We ran r2SCAN+U on V$_2$MoO$_5$ (No. 12) and found that its mass density is 5.00 g/cc, its energy relative to competing phases is 223 meV per atom and its Fermi-level density of states is 0.09 per eV per atom.
When BaMo2O7 (P-1) is calculated with DFT (r2SCAN), the mass density is 4.95 g/cc, the energy relative to competing phases is 18 meV per atom and the cohesive energy is 5.78 eV atom⁻¹.
We ran r2SCAN+U+rVV10 on TiCF$_7$ (No. 4) and found that its mass density is 2.98 g/cc and its energy relative to competing phases is 30 meV per atom.
When La2TbTiO6 (P21/c) is calculated with r2SCAN+U, the mass density is 6.87 g/cc and the energy relative to competing phases is 43 meV per atom.
When bismuth uranate (No. 29) is calculated with DFT (r2SCAN), the mass density is 9.05 g/cc, the energy relative to competing phases is -43 meV per atom and the cohesive energy is 5.24 eV atom⁻¹.
Experiment gives FeSO4·H2O (C2/c) a density of 2.97 g/cm³ (szomolnokite, 298 K). When szomolnokite (FeSO$_4$·H$_2$O) is calculated with r2SCAN+U, the mass density is 3.07 g/cc and the energy relative to competing phases is -19 meV per atom.
In the lab, La2O3 (P-3m1) shows a density of 6.51 g/cm³ (approximate) and a cohesive energy of 7.0141 eV per atom (0 K). We ran DFT (r2SCAN) on hexagonal lanthanum sesquioxide and found that its mass density is 6.58 g/cc and its cohesive energy is 6.96 eV atom⁻¹.
We ran DFT (r2SCAN) on YNb$_3$C$_3$ (No. 160) and found that its mass density is 6.99 g/cc, its energy relative to competing phases is 65 meV per atom, its cohesive energy is 7.18 eV atom⁻¹ and its Fermi-level density of states is 0.31 per eV per atom.
We ran DFT (r2SCAN) on Zr$_2$Zn$_2$Sn (No. 71) and found that its mass density is 7.49 g/cc, its energy relative to competing phases is 130 meV per atom, its cohesive energy is 3.87 eV atom⁻¹ and its Fermi-level density of states is 0.54 per eV per atom.
Experiment gives Sr3GaSb3 (monoclinic, P21/c) a density of 4.92 g/cm³ (from X-ray cell). We ran DFT (r2SCAN) on Sr$_3$GaSb$_3$ (No. 12) (no spin) and found that its mass density is 4.71 g/cc and its cohesive energy is 3.27 eV atom⁻¹.
When La12V6Sn (R-3) (no spin) is calculated with DFT (r2SCAN), the mass density is 6.20 g/cc, the cohesive energy is 3.92 eV atom⁻¹ and the Fermi-level density of states is 1.152 per eV per atom.
We ran r2SCAN+U on Ni2ScNbO6 (P-1) and found that its mass density is 5.42 g/cc and its energy relative to competing phases is 29 meV per atom.
We ran DFT (r2SCAN) on FeNbTe$_2$ (No. 53) and found that its mass density is 6.78 g/cc, its energy relative to competing phases is 58 meV per atom, its cohesive energy is 4.26 eV atom⁻¹ and its Fermi-level density of states is 0.37 per eV per atom.
In the lab, GeTeSe (β) shows a density of 5.2 g/cm³ (after shock compression). We ran vdW-DF-cx on GeTeSe (No. 11) and found that its mass density is 5.94 g/cc, its energy relative to competing phases is 63 meV per atom and its Fermi-level density of states is 0.07 per eV per atom.
We ran DFT (r2SCAN) on VCu$_2$Zn (No. 123) and found that its mass density is 8.04 g/cc, its energy relative to competing phases is 16 meV per atom, its cohesive energy is 3.53 eV atom⁻¹ and its Fermi-level density of states is 0.42 per eV per atom.
When Y$_2$ZnGeO$_6$ (No. 2) is calculated with DFT (r2SCAN), the mass density is 5.07 g/cc, the energy relative to competing phases is 49 meV per atom and the cohesive energy is 5.88 eV atom⁻¹.